crystal & system & functional & remark & Gibbs energy change on reaction at 700 K and 1 bar [kJ mol⁻¹] \\
\hline
the gas-phase reaction LaCp2Me → LaCp2 + Me & - & ωB97M-V//PBE0-D3(BJ) & not checked against measurements & 168 \\
the gas-phase reaction Co(Me-amd)3 → Co(Me-amd)2 + Me-amd & Me-amd: N,N'-dimethylacetamidinato & ωB97M-V//PBE0-D3(BJ) & not checked against measurements; the functionals disagree widely; a ground state's spin is unsure & 2 \\